First-principles data

formula  symmetry  system  method  remark  surface energy per unit area [J m-2]  observed
ordered MoGe0.5Si1.5  Amm2  (0 1 0) surface plane, 6.8 Å thin film  r2SCAN  doubtful: it includes the strain energy of another functional's geometry  2.14  -
Mg3 S1 Se2  P3m1  (11-20) surface plane, 6.2 Å thin film  r2SCAN  -  0.60  -
ordered W0.25Mo0.75  Cmmm  (0 1 0) surface plane, 4.4 Å thin film  SevenNet-0 (machine-learned potential)  -  2.48  -
As1 Be1 K4 P1  R3m  (11-20) surface plane, 11.3 Å thin film  RPBE+D3  doubtful: it includes the strain energy of another functional's geometry  0.41  -
ordered W0.5Mo0.5N  P63/mmc  (11-20) surface plane, 4.2 Å thin film  LDA  -  2.87  -
Al2 Ga2 Ge1 O8  C2/m  (0 0 1) surface plane, 22.9 Å thin film  PBE  doubtful: it includes the strain energy of another functional's geometry  1.52  -
Ba2 Cu1 O3  Immm  (0 1 0) surface plane, 8.2 Å thin film  PBEsol  -  0.70  -
C1 Ti1 W1  P3m1  (11-20) surface plane, 6.0 Å thin film  PBE  -  3.31  -
Ge2 Mo1 Si4 W2  Fmm2  (1 0 0) surface plane, 4.6 Å thin film  PET-OMAD-S (machine-learned potential)  -  1.98  -
YAlInN3  P3m1  (11-20) surface, 4.8 Å film  PBEsol  -  2.09  -
Al4 Au1 Cu1  Cmme  (1 1 0) surface plane, 4.4 Å thin film  r2SCAN  doubtful: it includes the strain energy of another functional's geometry  1.04  -
As2 Ga3 Sb1  Imm2  (0 1 0) surface plane, 6.3 Å thin film  PBE+D3(BJ)  doubtful: it includes the strain energy of another functional's geometry  0.79  -
cadmium chloride  Pnnm  (0 0 1) surface plane, 3.9 Å thin film  PET-OMat-S (machine-learned potential)  -  0.07  -
Ge2 Mo1 Si2 W1  P4mm  (1 1 0) surface plane, 9.3 Å thin film  PET-OMAD-S (machine-learned potential)  -  1.91  -
L12 Fe3Pd  Pm-3m  (111) surface, 6.5 Å film  PBE  -  1.83  -
Ge3 Pd1 Pt5  Amm2  (0 1 0) surface plane, 5.9 Å thin film  PBEsol  -  1.61  -
Co1 Ru1  P2/m  (0 0 1) surface plane, 6.4 Å thin film  PBE  -  2.28  -
AlN  F-43m  (110) surface, 6.2 Å film  PBEsol  doubtful: it includes the strain energy of another functional's geometry  2.44  -
NiAl  R-3m  (10-10) surface, 7.0 Å film  PET-OMat-S (machine-learned potential)  -  1.35  -
C3 Nb1 Ta2  Immm  (0 0 1) surface plane, 14.3 Å thin film  PBE  -  3.31  -
ordered Hf0.5Zr0.5Si  Pmc21  (0 1 0) surface plane, 15.9 Å thin film  r2SCAN  doubtful: it includes the strain energy of another functional's geometry  2.42  -
ordered GaAs0.5Sb0.5  P3m1  (11-20) surface plane, 6.3 Å thin film  PBE  -  0.41  -
Bi1 In2  P-6m2  (11-20) surface plane, 10.9 Å thin film  PBEsol  -  0.39  -
B2 PdCu  Pm-3m  (1 1 0) surface plane, 10.5 Å thin film  r2SCAN  -  1.64  -
rubidium fluoride  Fm-3m  (0 0 1) surface plane, 13.7 Å thin film  PBEsol  doubtful: it includes the strain energy of another functional's geometry  0.21  -
N2 Sc1 Y1  C2/m  (0 1 0) surface plane, 8.3 Å thin film  MACE-MPA-0 (machine-learned potential)  -  2.23  -
chalcostibite copper antimony disulfide  Pnma  (1 0 0) surface plane, 15.0 Å thin film  PBEsol  -  0.48  -
zinc-blende boron phosphide  -  (1 1 0) surface plane, 16.0 Å thin film  PET-MAD-S 1.6 (machine-learned potential)  -  2.13  -
ordered Cd0.2Zn0.8Te  I-4m2  (1 0 0) surface plane, 4.4 Å thin film  PET-OMAD-S (machine-learned potential)  -  0.26  -
PtNiCu2  Cm  (010) surface, 5.3 Å film  EAM (force field)  -  2.35  -
hcp silver  P63/mmc  (0001) surface plane, 18.8 Å thin film  RPBE  doubtful: it includes the strain energy of another functional's geometry  0.55  Ag (Fm-3m): mean surface energy 1.14 J/m² (crystal-vapour)
ordered AlP0.75As0.25  R3m  (11-20) surface plane, 5.9 Å thin film  PBEsol  -  0.99  -